First-principles data

| formula | space group | case | method | result |
|---|---|---|---|---|
| Pb3Sn2Se2Te3 | C2/m | - | PET-OMat-S (machine-learned potential) | bulk modulus B$_0$ 41 GPa |
| GeBi$_2$Sb$_2$Te$_7$ | P-3m1 | - | rVV10 | min. optical phonon freq. at Γ (imag. as negative) -25.13 1/cm |
| 413 MAX phase Ti$_4$AlN$_3$ | - | +2% biaxial strain in the (10-10) plane | r2SCAN | E$_{strain}$ 12.19 meV atom⁻¹; avg. in-plane stress (+ = tension) 8.396 GPa |
| ScCuGe | P6$_3$/mmc | - | PBEsol+SOC | DOS within ~0.2 eV of E$_F$ 0.430 states/eV per atom |